First-principles data

compound; space group; observed; method; E_form [eV/atom]
TaSe₂ (tantalum diselenide); C2/m, No. 12; -; r2SCAN+rVV10; -0.92
Ca3(PO4)2; Amm2; Ca3(PO4)2 (phase not stated): formation enthalpy -986.2 kcal/mol (298 K); DFT (r2SCAN); -3.05